When a substitutional C impurity at the O site adjacent to a substitutional Y impurity at the Zr site in monoclinic O2Zr (P21/c) (charge 0, spin 1/2, on the O site with 3 Zr at a mean 2.09 Å, about C1 symmetry, nucleus: Zr with 6 O at 2.09 to 2.31 Å and 1 C at 2.25 Å, 2.25 Å from the atom with the most spin) is calculated with PBEsol on HSE06 geometries (remark: the isotropic part lacks core polarization), the axial ⁹¹Zr hyperfine coupling b (A∥ = a + 2b) is -1.51 MHz. We ran PBEsol on HSE06 geometries on Sc on Hf's site next to Ti on Hf's site in HfZrO4 (Pc) (polar orthorhombic phase, Hf and Zr in alternate (001) planes, charge 0, spin 1/2, about C1 symmetry, nucleus: Zr with 7 O at 2.02 to 2.29 Å, 2.28 Å from the atom with the most spin) (remark: hardly checked against measurements for such a metal; a lower, rearranged state exists; the isotropic part lacks core polarization) and found that its axial ⁹¹Zr hyperfine coupling b (A∥ = a + 2b) is -0.57 MHz. When Sn on Si's site next to Zr on Si's site in alpha-quartz SiO2 (P3221) (charge +1, spin 1/2, about C1 symmetry, nucleus: Zr with 6 O at 1.89 to 2.74 Å, part of the defect, 2.33 Å from the atom with the most spin) is calculated with PBEsol on HSE06 geometries (remark: the isotropic part lacks core polarization), the axial ⁹¹Zr hyperfine coupling b (A∥ = a + 2b) is 0.19 MHz. We ran r²SCAN on HSE06 geometries on a substitutional Mg impurity at the Al site adjacent to a substitutional Zr impurity at the Al site in AlN (charge +1, spin 1/2, about Cs symmetry, nucleus: Zr with 5 N at 2.03 to 2.91 Å, part of the defect, 5.03 Å from the atom with the most spin) (remark: rough, as it's sensitive to the k-mesh; the isotropic part lacks core polarization; in a test radical the isotropic part was over 25% off the all-electron value) and found that its axial ⁹¹Zr hyperfine coupling b (A∥ = a + 2b) is -0.92 MHz.